First-principles data

When Al$_4$AsSb$_3$ [P$\bar{4}$3m, no. 215] is calculated with r2SCAN+rVV10, the field gradient Vzz (Al) is 0.132 ×10²¹ V/m², the field gradient's asymmetry (Al) is 0.00, the quadrupole coupling size (Al) is 0.469 MHz, the highest NQR line (Al) is 0.141 MHz, the field gradient Vzz (Sb) is -3.36 ×10²¹ V/m² and the field gradient's asymmetry (Sb) is 0.00.

When Ir$_2$Zr [I4$_1$/amd, no. 141] is calculated with r2SCAN meta-GGA, the field gradient Vzz (Zr) is -2.28 ×10²¹ V/m², the field gradient's asymmetry (Zr) is 0.05, the quadrupole coupling size (Zr) is 9.69 MHz and the highest NQR line (Zr) is 2.90 MHz.